First-principles data

## hexagonal IrB [#187]
r²SCAN results
field gradient Vzz (Ir): -21.5 ×10²¹ V/m²
field gradient's asymmetry (Ir): 0.00
quadrupole coupling size (Ir): 424 MHz
highest NQR line (Ir): 212 MHz

## orthorhombic TlF$_{3}$ [#62], hole carriers
HSE06 with spin–orbit coupling results
remark: The holes are so heavy that they may hop rather than move in bands, which the calculation assumes
highest power factor over relaxation time (300 K): 14 ×10¹⁰ W/(m K² s)
highest power factor over relaxation time (600 K): 13 ×10¹⁰ W/(m K² s)
highest power factor over relaxation time (900 K): 11 ×10¹⁰ W/(m K² s)

## orthorhombic SrInAs [#62], hole carriers
r²SCAN with spin–orbit coupling results
remark: The undoped crystal's own electrons and holes change the coefficient by 10 μV/K or more up to 10²⁰ per cm³ at 300 K, up to 10²⁰ at 600 K and up to 10²⁰ at 900 K, and the second set's often at heavier doping and lower temperature too. Those values, of which some even have their sign reversed, hang on the overlap, and on giving electrons and holes the same relaxation time. r2SCAN can close a real gap. HSE06 gives these bands no gap
Seebeck coefficient at 300 K (doping 1e+20 per cm³): -3 μV/K

## Al$_{0.625}$In$_{0.375}$N/GaN heterojunction, coherently strained to (0001)-oriented ZnO
HSE06 with spin–orbit coupling results
remark: this method failed a lab check: barrier for holes
hole barrier from the first layer into the second: -0.199 eV